Simulation summary

reaction ZrCp2* + H* → Zr(Cp)* + CpH* on Al-terminated D023-ZrAl3(110) by rev-vdW-DF2 (remark: this method puts whole depositions too far uphill) → reaction energy (each species adsorbed separately) -0.22 eV
reaction Hf(N(CH3)2)(NH3)(Cp)* → Hf(N(CH3)2)(Cp)* + NH3* on Hf/N-terminated HfN(100) by rev-vdW-DF2 (remark: this method puts whole depositions too far uphill) → reaction energy (each species adsorbed separately) -0.89 eV
dissociation of adsorbed Al(CH₃CH(CH₂)CH₃)(Cp) into adsorbed Al(Cp) and CH₃CH(CH₂)CH₃ fragments on the Al/Ru-terminated RuAl(110) surface by optB88-vdW//rev-vdW-DF2 (remark: this method puts whole depositions too far uphill; an adsorbate's ring lies on the surface, and has nearly left its metal) → reaction energy (each species adsorbed separately) 0.21 eV
a-InGaZnO₄, reaction In-O + H2 → In-H + H-O of one molecule with one In-O bond, at one 2.09 Å bond picked for a low transition state, with the attacked In bonded to 5 O, and the leaving O to 1 Zn and 2 In at angles of 93° and 132° to the bond by rev-vdW-DF2 on r²SCAN+rVV10 geometries (remark: the same calculation in r2SCAN+rVV10 missed its lab check on reaction energies; a learned potential made the glass; other bonds change too; the search is unsure in glasses with a metal; reducing the cations instead may be far more favourable; includes a lasting rearrangement of the glass) → reaction energy (from the free gas and the empty glass, negative if favourable) 0.26 eV
amorphous GeSe2, reaction Ge-Se + HBr → Ge-Br + H-Se of one molecule with one Ge-Se bond, at one 2.36 Å bond picked as typical, with the attacked Ge bonded to 4 Se, and the leaving Se to 2 Ge at an angle of 102° to the bond by PBE0-D3(BJ) on r²SCAN+rVV10 geometries (remark: the same calculation in r2SCAN+rVV10 missed its lab check on reaction energies; a learned potential made the glass) → reaction energy (from the free gas and the empty glass, negative if favourable) 0.13 eV
reaction Cu(Cp)* → Cu* + (Cp)* on Al/Cu-terminated θ-CuAl2(101) by r²SCAN+rVV10//rev-vdW-DF2 (remark: this method puts whole depositions too far uphill) → reaction energy (each species adsorbed separately) 0.15 eV
reaction Ni(Cp)* → Ni(cyclo[CCHCHCHCH])* + H* on Al-terminated Ni2Al3(10-11) by r²SCAN+rVV10//rev-vdW-DF2 (remark: this method puts whole depositions too far uphill) → reaction energy (each species adsorbed separately) 0.27 eV
reaction Ni(tmeda)Cl2* + Al(CH3)2* → Ni(tmeda)Cl* + Al(CH3)2Cl* on Ni(111), tmeda: tetramethylethylenediamine by rev-vdW-DF2 (remark: this method puts whole depositions too far uphill; a bond is so stretched that an adsorbate may be little more than its pieces; a pose with a barely broken bond is lower) → reaction energy (each species adsorbed separately) -0.92 eV
(100) germanium with a 2×1 dimer reconstruction and every dimer atom singly H-terminated, etch step F2(g) → F (on a further Ge and a further Ge) + F (on the site's neighbour Ge), with the surface's Ge-Ge parted (the first reaction of F2 near the Ge-Ge back bond of (*Ge)2(*GeH)GeF), 1.28 nm² cell by rev-vdW-DF2//r²SCAN+rVV10 (remark: not checked against measurements) → reaction energy (from the separated reactants to the product) -4.62 eV
reaction AlCpI* → AlI* + (Cp)* on Al/Cu-terminated η2-CuAl(001) (axes b < c < a) by RPBE//rev-vdW-DF2 (remark: this method puts whole depositions too far uphill; an adsorbate has partly split) → reaction energy (each species adsorbed separately) 0.00 eV
reaction H2* → 2 H* on Si-terminated IrSi(011) (axes b < a < c) precovered with 7.6 Si per nm², 1.57 nm² cell by RPBE//rev-vdW-DF2 (remark: not checked against measurements) → reaction energy (each species adsorbed separately) -0.90 eV
slab of Si(110) whose top-layer atoms are each capped with one H, etch step (*Si)SiF3 + HCl(g) → *SiH + SiClF3(g) (HCl breaking the last Si-Si back bond; once the site has reacted with 2 HF), 1.25 nm² cell by RPBE//r²SCAN+rVV10 (remark: not checked against measurements; may include the relief of strain in an etched pit) → reaction energy (from the separated reactants to the separated products) -2.81 eV, reaction energy (from the separated reactants to the adsorbed products, before desorption) -2.59 eV, desorption energy of the gaseous product -0.22 eV